Calculations on NaEuB12 in Fm-3m, No. 225 with r2SCAN yield a permittivity at 633 nm (ε1) of 5.0 and a permittivity at 633 nm (ε2) of 1.6.
Calculations on SrGa in Pnma, No. 62 with r2SCAN yield a permittivity at 633 nm (ε1) of -0.13 and a permittivity at 633 nm (ε2) of 15.
Calculations on Pt2MnGa in I4/mmm, No. 139 with r2SCAN yield a permittivity at 633 nm (ε1) of 0.50 and a permittivity at 633 nm (ε2) of 17.
With r2SCAN, we obtain for MAB phase Mn2AlB2 a permittivity at 633 nm (ε1) of 2.2 and a permittivity at 633 nm (ε2) of 17.
With r2SCAN, we obtain for LaMg2Cu2 in C2/m, No. 12 a permittivity at 633 nm (ε1) of -9.7 and a permittivity at 633 nm (ε2) of 15.
With r²SCAN+rVV10, we obtain for Y6Ir2Te3Se in C2/m a permittivity at 633 nm (ε1) of 7.4 and a permittivity at 633 nm (ε2) of 4.9.
Calculations on Ag2Ga3 in Fdd2, No. 43 with r2SCAN yield a permittivity at 633 nm (ε1) of -25 and a permittivity at 633 nm (ε2) of 28.
Calculations on La3Ag3Zn8 in Immm, No. 71 with r2SCAN yield a permittivity at 633 nm (ε1) of -9.5 and a permittivity at 633 nm (ε2) of 19.
Calculations on La2GaSe in Cmcm, No. 63 with r²SCAN+rVV10 yield a permittivity at 633 nm (ε1) of 2.2 and a permittivity at 633 nm (ε2) of 11.
With r2SCAN, we obtain for CaCrRuP2 in I-4m2, No. 119 a permittivity at 633 nm (ε1) of 4.3 and a permittivity at 633 nm (ε2) of 17.
Calculations on Ta5Ga3B in P63/mcm, No. 193 with r2SCAN yield a permittivity at 633 nm (ε1) of 6.7 and a permittivity at 633 nm (ε2) of 23.
Calculations on Ni4SnAs3 in Imm2, No. 44 with r2SCAN yield a permittivity at 633 nm (ε1) of -7.8 and a permittivity at 633 nm (ε2) of 15.